Simulation summary

compound  system  method  remark  result
Si(100)-(2×1), with one H on each dimer atom  etch step (*Si)2(*SiH)Si• + BCl3(g) → (*Si)2(*SiH)SiCl + BCl2(g) (the dangling bond taking Cl from BCl3), 1.18 nm² cell  transition-state theory on r²SCAN+rVV10  this method missed its lab check on barriers; semilocal DFT tends to lower or remove radicals' barriers; the products lie above the transition state  base-10 logarithm of the reaction rate in s⁻¹ per unoccupied site, starting from the gaseous reactant at 1 Torr and 25 °C -8.5; base-10 logarithm of the reaction rate in s⁻¹ per unoccupied site, starting from the gaseous reactant at 1 Torr and 250 °C -3.8; base-10 logarithm of the reaction rate in s⁻¹ per unoccupied site, starting from the gaseous reactant at 1 Torr and 600 °C -1.1; log10 of the forward rate constant (s⁻¹) at 25 °C, starting from the adsorbed reactant -5.6; log10 of the forward rate constant (s⁻¹) at 250 °C, starting from the adsorbed reactant 2.5; log10 of the forward rate constant (s⁻¹) at 600 °C, starting from the adsorbed reactant 6.8
bare GaP(110)  etch step NF3(g) → F (on 1 Ga) + NF2 (on 1 P) (NF3 breaking its N-F bond), 1.25 nm² cell  transition-state theory on RPBE//r²SCAN+rVV10  not checked against measurements  log10 of the rate per vacant site in s⁻¹ for barrier crossing from the gas phase, 1 Torr and 25 °C -5.9; log10 of the rate per vacant site in s⁻¹ for barrier crossing from the gas phase, 1 Torr and 250 °C -2.3; log10 of the rate per vacant site in s⁻¹ for barrier crossing from the gas phase, 1 Torr and 600 °C -0.2